At the r2SCAN+rVV10, quasi-harmonic to first order level, Tb4Bi3 (space group I-43d) shows a thermal pressure coefficient αK_T at 300 K calculated with r²SCAN of 2.37 MPa/K, a mode-averaged Gruneisen parameter ⟨γ⟩ at T = 300 K (vdW-corrected r2SCAN) of 1.67 and an average linear thermal expansion coefficient at 300 K (dispersion-corrected r2SCAN) of 12.4 ppm/°C.
According to r2SCAN+rVV10, quasi-harmonic to first order, V2Cs4O7 (space group C2/m) has a thermal pressure coefficient αK_T at 300 K calculated with r²SCAN of 2.71 MPa/K, a mode-averaged Gruneisen parameter ⟨γ⟩ at T = 300 K (vdW-corrected r2SCAN) of 1.715 and a r²SCAN orientation-averaged coefficient of linear thermal expansion at 300 K of 28.0 ppm/°C.